Task: estimate the DFT (r2SCAN) result for MgZnS2 (R3m) ((0001) in-plane biaxial strain of -4.5%, no out-of-plane cell relaxation).
Answer: computed min. direct gap 3.388 eV

Q: What does hybrid DFT (HSE06) give for gallium monoxide (Immm) (at a pressure of 8 GPa)?
A: The computed min. direct gap is 3.689 eV.